Simulation summary

HSE06 on r2SCAN geometries predicts that an H atom (of a hydroxyl; nearest O at 0.969 and 2.34 Å; its O has Zn at 2.12 Å (which has 4 O), In at 2.21 Å (6 O), In at 2.27 Å (4 O)) at an O vacancy holding two H (charge +2; as one H on metal and a hydroxyl; the missing O was bonded to 1 In and 3 Zn; nearest metals In at 1.9 Å, Zn at 2.2 Å, Zn at 2.2 Å, Zn at 2.3 Å and In at 3.3 Å) in amorphous In-Zn mixed oxide with a molar In-to-Zn ratio of 1:3 (remark: such values missed their lab check, which had only other elements; a learned potential made the glass) has a C_Q(²H) of 0.293 MHz and an EFG tensor asymmetry of 0.03.

transition-state theory on r2SCAN+rVV10 predicts that a sodium adatom on copper (110) (remark: this method missed its lab check on barriers; only a scale, as the barrier is under 3 kT) has a jump rate per path along the easiest diffusion direction at 25 °C of 2.5e+11 s⁻¹, a jump rate per path along the easiest diffusion direction at 100 °C of 3.6e+11 s⁻¹, a jump rate per path along the easiest diffusion direction at 250 °C of 5.5e+11 s⁻¹ and a jump rate per path along the easiest diffusion direction at 400 °C of 6.9e+11 s⁻¹.

r2SCAN+rVV10 gives the tetragonal SrTiO₃(001) surface with SrO termination, bare to begin with, plus 9.9 adsorbed HBr per nm² (1.21 nm² cell) (remark: a lower structure may exist; a rebuilt layer, which a real surface needn't reach) an initial mean Bader charge on lifted surface Sr with 5 bonds to added Br of 1.61 e and a mean Bader charge after the modification, lifted surface Sr bonded to 5 Br of the added atoms of 1.60 e.

DD-r2SCAN predicts that a substitutional silver impurity at the zirconium site (AgZr) in monoclinic zirconium dioxide (space group P2₁/c) (net spin 0 μB at charge +1 and 1 μB at charge 0) (remark: the same atoms are lower as another defect; the spin is unsure; one charge is never the lowest (negative U); from an extrapolated curve; such values missed their lab check) has a Franck–Condon relaxation energy in charge state +1 after a vertical transition from charge state 0 of 4.54 eV.

DFT-LDA predicts that polar orthorhombic ZrO₂ (space group 29) with cation-site Gd at 12.5% and compensating O vacancies on 3.12% of the O sublattice ((001) film at +2% biaxial strain, one quasi-random Zr28Gd4O62 cell) (remark: not checked against measurements; a more distorted form of the stress-free polar phase is lower) has a one third of the trace of the static dielectric tensor at fixed strain of 26.9, an ε⊥ (static, normal to the film plane, fixed strain) of 30.3, a mean optical dielectric constant of 5.30, a static dielectric constant along the long a axis at fixed strain of 22.2, an εb at fixed strain (static) of 28.3 and a static relative permittivity εr along the polar c-axis at constant strain of 30.3.

TASK on r2SCAN+rVV10 geometries predicts that F-doped 2H-WS₂ (P63/mmc) with 1% of S sites substituted (3.7×10²⁰ cm⁻³) (bulk layered crystal, periodic array of neutral dopants, at the undoped r2SCAN+rVV10 lattice, site symmetry m, no spin-orbit coupling) (remark: not checked against measurements; another form is close in energy, and other methods may prefer it; other states lie between the host-like edges) has a theoretical gap between occupied and unoccupied bands of the doped supercell at the sampled k-points of 1.011 eV.

rev-vdW-DF2 predicts that the band of the bend of OH bonded to Si (mixed with the Si-O stretch of OH bonded to Si; motion of the slab's own bonds; one mode per cell) at the reacting site before the step O-H* + HfCp(NMe2)3 → O-Hf(NMe2)3* + CpH on hydroxylated (101) face of α-cristobalite SiO₂ with 4.9 OH nm⁻² present as single silanols (1.6 nm² cell) (remark: such values missed their lab check in r2SCAN+rVV10) has a harmonic wavenumber of 976 cm-1.

r2SCAN meta-GGA predicts that a substitutional arsenic impurity at the gallium site (AsGa) in zinc-blende gallium phosphide (space group F4̄3m) (net spin 0 μB at charge +2 and 1 μB at charge +1) (remark: the same atoms are lower as another defect; from an extrapolated curve; such barriers missed their lab check, and real ones can be far lower) has a classical barrier for electron capture at charge state +2 (configuration-coordinate diagram) of 1.92 eV.